Simulation summary

the reaction OH* → H* + O* on Si-terminated hexagonal MoSi2(10-11) by r²SCAN+rVV10//rev-vdW-DF2 (remark: not checked against measurements) -> ΔE_rxn (species adsorbed separately) -0.31 eV
amorphous In-Zn mixed oxide with a molar In-to-Zn ratio of 1:1, O atom (bonded to 4 In; 2.99 Å from the defect) at an O vacancy holding one H (charge +1; as H on metal; the missing O was bonded to 4 In; nearest metals In at 2.1 Å, In at 2.1 Å, In at 2.4 Å, In at 2.5 Å and In at 3.6 Å) by LAK on r²SCAN geometries (remark: such values missed their lab check; a learned potential made the glass; the sign means little, as η is near 1) -> ¹⁷O quadrupole coupling C_Q (eQV_zz/h) -0.81 MHz
Si(CH3)2(OH)(ads) → Si(CH3)(OH)(ads) + CH3(ads) on Mo(110) by rev-vdW-DF2 -> Si-C bond length in the transition state (breaking bond) 2.21 Å, absolute value of the transition-state imaginary frequency, frozen slab 274 1/cm, q_ads(TS), net Bader charge -0.55 e, zero-point energy correction to the forward activation energy -0.05 eV
gas-phase abstraction pathway from Zn(C2H5)2 + OH to Zn(C2H4)(C2H5) + H2O by transition-state theory with Eckart tunneling on ωB97M-V//ωB97X-D3(BJ) (remark: in ωB97M-V at 300 °C it's limited by collisions, so only an upper bound; overstated, as the saddle lies below the reactants) -> log₁₀ of the second-order rate constant (cm³ molecule⁻¹ s⁻¹) in the infinite-pressure limit at 100 °C -9.2, log₁₀ of the second-order rate constant (cm³ molecule⁻¹ s⁻¹) in the infinite-pressure limit at 200 °C -9.2, log₁₀ of the second-order rate constant (cm³ molecule⁻¹ s⁻¹) in the infinite-pressure limit at 300 °C -9.2, log₁₀ of the second-order rate constant (cm³ molecule⁻¹ s⁻¹) in the infinite-pressure limit at 400 °C -9.1
gas-phase dissociation Si(NsBu2) → Si + NsBu2 by PBE0-D3(BJ)//ωB97X-D3(BJ) (remark: not checked against measurements) -> BDE(0 K) 3.76 eV
AbbA CaB stacking configuration of the parallel SnS2-on-GaSe bilayer, sites labeled bottom to top, uppercase for anions and lowercase for cations, strained to the same lattice parameter by optB86b-vdW (remark: not checked against measurements) -> valence band maximum with respect to the top-surface vacuum level -6.015 eV, conduction band minimum relative to the top vacuum level -5.501 eV
isolated system of one neutral oxygen atom and one neutral vanadium atom, for the lowest state found, signed by the polarity of the vanadium end by scalar-relativistic r²SCAN -> dipole moment μ at an interatomic distance of 0.4 Å 0.35 D, dipole moment μ at an interatomic distance of 0.45 Å -0.02 D, dipole moment μ at an interatomic distance of 0.5 Å -0.62 D, dipole moment μ at an interatomic distance of 0.6 Å -1.66 D, dipole moment μ at an interatomic distance of 0.7 Å -2.90 D, dipole moment μ at an interatomic distance of 0.8 Å -3.31 D
P4mm BaTiO3(001) ferroelectric capacitor with VO2-terminated SrVO3(001) top and bottom electrodes in short circuit, 17 cation planes thick, ending in BaO, cubic perovskite SrVO3 strained to fit the film, abrupt single-domain model, at the interface that the polarization points away from by r²SCAN+rVV10 (remark: not checked against measurements) -> number of contacts per unit area between film O and electrode V atoms 6.4 per nm², min. contact length (film O to electrode V) 1.86 Å, average length of interfacial contacts between O atoms of the film and V atoms of the electrode 1.86 Å, number of contacts per unit area between film Ba and electrode O atoms 25.4 per nm², closest Ba(film)···O(electrode) contact 2.84 Å, average length of interfacial contacts between Ba atoms of the film and O atoms of the electrode 2.84 Å
ZnO, niobium dopant on a zinc site, defect charge +3, concentration 1e20 cm⁻³, carrier-phonon scattering not included by r²SCAN + T-matrix and Boltzmann transport (remark: this method missed its lab check on dopants that give free carriers; the defect's scattering is probably a little low; the change in the bonds probably reaches beyond the atoms calculated; the longest shear waves are probably too slow) -> mean defect scattering rate of 0.5 THz phonons 0.53 ns⁻¹, mean defect scattering rate of 1 THz phonons 5.4 ns⁻¹
antipolar orthorhombic (Pbca) HfO2 with Ni on 6.25% of the cation sites and compensating vacancies on 3.12% of the O sites, stress-free, one quasi-random Hf30Ni2O62 cell by DFT-LDA (remark: not checked against measurements) -> minimum pseudocubic lattice parameter 4.937 Å, intermediate axis length of the pseudocubic unit cell 5.015 Å, pseudocubic long-axis length 5.155 Å
an isolated pair of neutral Be and Rh atoms, lowest electronic state found, spin-unrestricted by scalar-relativistic r²SCAN -> excess of α over β electrons at an interatomic distance of 0.125 Å 1, excess of α over β electrons at an interatomic distance of 0.15 Å 1, excess of α over β electrons at an interatomic distance of 0.2 Å 1, excess of α over β electrons at an interatomic distance of 0.25 Å 1, excess of α over β electrons at an interatomic distance of 0.3 Å 1, excess of α over β electrons at an interatomic distance of 0.35 Å 1
gaseous CoCl2(OH2)⁺, quintet, cation of: aquadichlorocobalt by B2GP-PLYP-D3(BJ)//ωB97X-D3(BJ) (remark: the triplet is spin-contaminated, so the true gap may differ much) -> quintet-to-triplet electronic energy change 0.56 eV
SiO2 (amorphous, 1.4 free OH/nm²), one impact of a neutral 5 eV H atom, normal incidence, impact parameters 0.34 Å to O (0.6 Å deep) and 1.46 Å to Si (1.2 Å deep), slab at 0 K, depth measured from the topmost host atom, positive inward by r²SCAN molecular dynamics (remark: one trajectory, not a mean; a learned potential made the glass) -> E_kin of the slab at 0.3 fs 0.00 eV, E_kin of the slab at 2.3 fs 0.00 eV, E_kin of the slab at 4.4 fs 0.00 eV, E_kin of the slab at 6.7 fs 0.02 eV, E_kin of the slab at 8.2 fs 0.22 eV, E_kin of the slab at 9.9 fs 0.67 eV
dissociation of GeClBr into GeCl and Br in the gas phase by CCSD(T)//ωB97X-D3(BJ) (remark: not checked against measurements) -> BDE(0 K) 3.41 eV
GeSi3 (space group P-4m2), silver dopant on a germanium site, alloy with an ordered atomic arrangement by G0W0 from r²SCAN + r²SCAN relaxation energies (remark: less sure for a partly filled d or f shell; not converged with the cell's size; not checked against measurements) -> transition level ε(0/−) measured from the VBM 0.67 eV
P-doped amorphous SiO2 (PSG) with eight Si atoms for every P atom (simulation cell Si32P4O74), one Ar atom, guest in the most stable position of one cell, its centre 3.26 Å from the nearest atom of the empty glass, nearest guest–host pair Ar–O at 3.27 Å by r²SCAN+rVV10 (remark: not checked against measurements; the glass is a bond-switching model) -> insertion energy (from the gas phase, negative when bound) -0.30 eV, zero-point energy correction to the solution energy 0.01 eV
clean Cu(111), RuO4 adsorbed on a full inhibitor layer of methanethiol (bound by MeSH → CH3S* + ½ H2; 6.1 per nm²), less one molecule per cell,, cell footprint 1.48 nm², gas pressure set to 10 Pa by transition-state theory on r²SCAN+rVV10 (remark: not checked against measurements; the inhibitors move aside, over an unknown barrier; with estimated vibrations) -> log10 of the equilibrium fractional coverage by the intact molecule at 250 °C, ignoring reactions 0.0
hydroxylated ZrO2(-111) in the monoclinic phase, with 4.5 bridging OH/nm², reaction [C5H7O2]* + Hf(NMe2)4 → NMe2* + [C5H7O2]Hf(NMe2)3* (Hf(NMe2)4 = tetrakis(dimethylamido)hafnium) at a full inhibitor layer of acetylacetone (enol) (bound by Hacac + OH* → C5H7O2* + H2O; 3.0 per nm²), 1.33 nm² of surface per supercell by rev-vdW-DF2//r²SCAN+rVV10 (remark: not checked against measurements; from a constrained structure, not a true saddle) -> transition-state level, with the zero of energy at the separated reactants 3.71 eV, Ea from the adsorbed state 4.21 eV
amorphous HfO2 with 6.7 OH per nm², reaction Ta(NMe2)5 → Ta(NMe2)4* + NMe2* (with one of the surface's OH pulled off it and onto the Ta, so that the unit has no bond to the surface; Ta(NMe2)5 = pentakis(dimethylamido)tantalum), 1.19 nm² cell, gas at 10 Pa by transition-state theory on rev-vdW-DF2//r²SCAN+rVV10 (remark: this method missed its lab check on sticking probabilities; a lower, reacted state exists; a product has no bond to the surface, and might desorb; crowded by its periodic images; one patch of a glass that a learned potential made; the product can fall back, so it assumes a further step that takes 1 s; with estimated vibrations) -> log10(r_net / s⁻¹) per site at 150 °C, competing reactions neglected -8.4, log10(r_net / s⁻¹) per site at 250 °C, competing reactions neglected -9.9, log10(r_net / s⁻¹) per site at 350 °C, competing reactions neglected -11.0, log10(r_net / s⁻¹) per site at 450 °C, competing reactions neglected -11.7
isolated system of one neutral potassium atom and one neutral zirconium atom, lowest electronic state found, relative to the separated-atom limit by scalar-relativistic CCSD(T) (remark: not checked against measurements) -> two-body interaction energy at 2.6 Å separation 0.288 eV, two-body interaction energy at 2.8 Å separation -0.038 eV
one HF molecule on free-standing monolayer h-BN with a divacancy, physisorbed by HSE06-D3(BJ) on r²SCAN+rVV10 geometries (remark: the molecule can also react with the sheet) -> theoretical E_gap(Γ) for a sheet supercell of 70 atoms 2.88 eV
CF2(ads) on Rh(111) by rev-vdW-DF2 -> d(C_ads–Rh_surf), shortest 2.03 Å, intramolecular F–C bond length of the adsorbed species 1.37 Å
the gas-phase reaction YCp2(tBu) → YCp2 + tBu by PBE0-D3(BJ) (remark: not checked against measurements) -> bond dissociation enthalpy (BDE) at 298 K 223.7 kJ mol⁻¹, ΔS_rxn at 298 K and 1 bar 206 J/(mol K)
dissociation of adsorbed CCF2 into adsorbed CCF and F on Ir(111) by rev-vdW-DF2 (remark: this method missed its lab check) -> activation energy (Ea) relative to the adsorbed reactant state 0.89 eV
gaseous Nb(NH2)3, name: triamidoniobium by ωB97X-D3(BJ) -> energy of zero-point vibrations 2.019 eV
Si(001)-(2×1):H surface, band of the Ge-H stretch of GeH2 bonded to two Si (the lower in wavenumber of 2 such; one mode per cell) at the reacting site before the step H* + H* → H2(g) (with both atoms from the first of two neighbouring top atoms that aren't dimerised (SiH-H and GeH-H); each site atom also has an outer H), computational cell 2.4 nm² in area by DFT (PBEsol) (remark: not checked against measurements) -> infrared intensity I⊥ (per cell, field perpendicular to the surface plane) 7.1 km/mol
TaN (space group P-62m), interstitial chlorine (Cl_i) diffusion, at rest Cl takes a site of N and pushes that atom out, in the slowest direction, nearly isotropic by PBEsol + harmonic transition-state theory on rescaled r²SCAN geometries and vibrations (remark: not checked against measurements; the small cell strains the interstitial, raising its energy; the small cell strains the saddle, raising its energy; one saddle of the network is mostly a move of host atoms, with an assumed prefactor; a lower path may have been missed; most of the impurity would be trapped at vacancies, so a measured diffusivity would be lower) -> common logarithm of the diffusion constant in m² s⁻¹ at 100 °C -60.5, common logarithm of the diffusion constant in m² s⁻¹ at 400 °C -36.3, common logarithm of the diffusion constant in m² s⁻¹ at 800 °C -25.1, effective activation energy of diffusivity, −kB d(ln D)/d(1/T), at 400 °C 4.01 eV, log₁₀[D₀/(m² s⁻¹)] at 400 °C -6.3
Ca2Ni3Ge2 (space group Pmma), r2SCAN structure, axes b < c < a by r2SCAN meta-GGA -> average carrier speed at the Fermi level 3.48 ×10⁵ m/s
interstitial O in amorphous In-Ga oxide (In:Ga = 1:2), at a site where it rests at charge 0 as a peroxide ion, with O bonded to Ga at 1.95 Å, In at 2.18 Å, and O bonded to In at 2.14 Å, In at 2.15 Å by DD-PBE0 (remark: a learned potential made the glass; not checked against measurements, and a related check on crystals missed; a single hole may be bound too weakly; one site in one model; includes a lasting rearrangement of the glass) -> transition level ε(0/−) measured down from the CBM 0.72 eV, transition level ε(−/2−) measured down from the CBM 2.07 eV, transition level ε(0/−) measured from the VBM 3.36 eV, transition level ε(−/2−) measured from the VBM 2.01 eV
orthorhombic antipolar HfO2 (space group No. 61, Pbca) containing aluminum on 6.25% of its cation sites and charge-balancing oxygen vacancies on 1.56% of its O sites, film constrained in plane to the (111) net of the polar phase, biaxially strained by +3%, own lowest-energy orientation, alloy modeled by one Hf30Al2O63 SQS by DFT-LDA (remark: not checked against measurements) -> minimum pseudocubic lattice parameter 5.018 Å, intermediate axis length of the pseudocubic unit cell 5.024 Å, pseudocubic long-axis length 5.211 Å
gas-phase dissociation i-C4H10 → tBu + H, parent molecule: isobutane by ωB97M-V//ωB97X-D3(BJ) (remark: not checked against measurements) -> BDE(0 K) 4.04 eV
clean TiN(100) surface, C atom (in C3H7Cl2Si; bonded to 3 H and C) of reacted Si(nPr)Cl3 (split into C3H7Cl2Si (on Ti) and Cl (on Ti)), adsorption density 0.86 nm⁻² by PBEsol ΔSCF on r²SCAN+rVV10 geometries (remark: its lab check passed, but had no case like this; other products may be lower) -> C 1s binding energy (referenced to the Fermi level, calibrated to one measured line) 285.19 eV